bixbyite In2O3, point defect Cr_In, ground-state structure at each charge state q | r²SCAN (remark: the supercell may bias an open shell's anisotropy; not checked against measurements) | lowest principal value of the force dipole tensor at defect charge q = 0 (positive when it dilates the crystal) -9.2 eV | second-largest principal component of the elastic dipole tensor for charge state 0 (positive if the defect expands the lattice) -9.2 eV | elastic dipole tensor, max. principal value (q = 0, > 0 for expansion) -8.3 eV
Cu (Fm-3m), In on Cu's site next to a vacancy of Cu, in the lowest form on its migration path | RPBE (remark: the same calculation in PBEsol missed its lab check) | lowest principal value of the force dipole tensor (positive when it dilates the crystal) 2.7 eV | intermediate eigenvalue of the elastic dipole tensor (positive for lattice expansion) 4.9 eV | elastic dipole tensor, max. principal value (> 0 for expansion) 5.7 eV
w-AlN, point defect Mo_Al, ground-state structure at each charge state q | HSE06 (remark: not checked against measurements) | lowest eigenvalue of the elastic dipole tensor in charge state -1, with the Fermi level at the VBM (positive for lattice expansion) 3.1 eV | intermediate principal value of the force dipole tensor (elastic dipole, positive for dilation of the crystal) in the -1 charge state, E_F at the valence band top 16.7 eV | maximum eigenvalue of the elastic dipole tensor P_ij for q = -1 and E_F = E_VBM (positive = expansive) 18.6 eV
A-La2O3, point defect Cr_La, ground-state structure at each charge state q | HSE06 (remark: the supercell may bias an open shell's anisotropy; not checked against measurements) | lowest principal value of the force dipole tensor at defect charge q = 0 (positive when it dilates the crystal) -8.8 eV | second-largest principal component of the elastic dipole tensor for charge state 0 (positive if the defect expands the lattice) -5.8 eV | elastic dipole tensor, max. principal value (q = 0, > 0 for expansion) 0.9 eV
wurtzite GaN, (O_N–F_N) defect complex, ground-state structure at each charge state q | DD-r²SCAN (remark: not checked against measurements) | lowest eigenvalue of the elastic dipole tensor in charge state +1, with the Fermi level at the VBM (positive for lattice expansion) -3.4 eV | intermediate principal value of the force dipole tensor (elastic dipole, positive for dilation of the crystal) in the +1 charge state, E_F at the valence band top 9.0 eV | maximum eigenvalue of the elastic dipole tensor P_ij for q = +1 and E_F = E_VBM (positive = expansive) 16.1 eV
alpha-MoSi2, point defect Cd_Mo | RPBE (remark: not checked against measurements) | lowest principal value of the force dipole tensor (positive when it dilates the crystal) 8.7 eV | intermediate eigenvalue of the elastic dipole tensor (positive for lattice expansion) 14.4 eV | elastic dipole tensor, max. principal value (> 0 for expansion) 14.4 eV
4H-CSi, (H_i–Cl_C) defect complex, ground-state structure at each charge state q | r²SCAN (remark: not checked against measurements) | lowest principal value of the force dipole tensor at defect charge q = 0 (positive when it dilates the crystal) 19.8 eV | second-largest principal component of the elastic dipole tensor for charge state 0 (positive if the defect expands the lattice) 19.9 eV | elastic dipole tensor, max. principal value (q = 0, > 0 for expansion) 24.9 eV
m-O2Zr, point defect B_i, most stable configuration on the diffusion path | HSE06 (remark: a rival form or path lies close; not checked against measurements) | lowest eigenvalue of the elastic dipole tensor in charge state +3, with the Fermi level at the VBM (positive for lattice expansion) -2.4 eV | intermediate principal value of the force dipole tensor (elastic dipole, positive for dilation of the crystal) in the +3 charge state, E_F at the valence band top 14.6 eV | maximum eigenvalue of the elastic dipole tensor P_ij for q = +3 and E_F = E_VBM (positive = expansive) 18.9 eV
diamond cubic Si, (Cr_i–B_Si) defect complex, ground-state structure at each charge state q | DD-r²SCAN | lowest principal value of the force dipole tensor at defect charge q = 0 (positive when it dilates the crystal) -7.3 eV | second-largest principal component of the elastic dipole tensor for charge state 0 (positive if the defect expands the lattice) -4.6 eV | elastic dipole tensor, max. principal value (q = 0, > 0 for expansion) -4.6 eV
α-Al2O3 (R-3c), Ag on Al's site, in its lowest form at each charge | DD-r²SCAN (remark: not checked against measurements) | lowest eigenvalue of the elastic dipole tensor in charge state -2, with the Fermi level at the VBM (positive for lattice expansion) 9.4 eV | intermediate principal value of the force dipole tensor (elastic dipole, positive for dilation of the crystal) in the -2 charge state, E_F at the valence band top 34.7 eV | maximum eigenvalue of the elastic dipole tensor P_ij for q = -2 and E_F = E_VBM (positive = expansive) 34.7 eV
beta-N4Si3 (P63/m, no. 176), point defect Br_i, most stable configuration on the diffusion path | HSE06 (remark: not checked against measurements) | lowest eigenvalue of the elastic dipole tensor in charge state +1, with the Fermi level at the VBM (positive for lattice expansion) 3.1 eV | intermediate principal value of the force dipole tensor (elastic dipole, positive for dilation of the crystal) in the +1 charge state, E_F at the valence band top 10.0 eV | maximum eigenvalue of the elastic dipole tensor P_ij for q = +1 and E_F = E_VBM (positive = expansive) 19.5 eV
HfO2 (Pca21, no. 29), point defect W_i, most stable configuration on the diffusion path | r²SCAN (remark: not checked against measurements) | lowest eigenvalue of the elastic dipole tensor in charge state +2, with the Fermi level at the VBM (positive for lattice expansion) 16.0 eV | intermediate principal value of the force dipole tensor (elastic dipole, positive for dilation of the crystal) in the +2 charge state, E_F at the valence band top 24.2 eV | maximum eigenvalue of the elastic dipole tensor P_ij for q = +2 and E_F = E_VBM (positive = expansive) 29.1 eV